PBEsol ΔSCF on r2SCAN+rVV10 geometries predicts that an In atom (bonded to 3 Cl, and to 2 O of the surface) of intact adsorbed InCl3 on amorphous InGaZnO4 with 6.9 OH per nm² (coverage 0.86 per nm²) (remark: its lab check passed, but had no case like this; one small patch, and a learned potential made the glass; the surface is metastable, as it has a lower form; partly dissociated, with a bond stretched by over 18%; its calibration, in a metal, may not carry over; a bond of the surface opens) has an In 3d5/2 BE (vs. E_vac of the adsorbate-free surface, one-point calibration to experiment) of 450.12 eV.